First-principles data

DFT (r2SCAN) run on stishovite (SiO2) (P42/mnm) finished: relative energy E_rel (reference: P6222 structure) = 130.8 meV/atom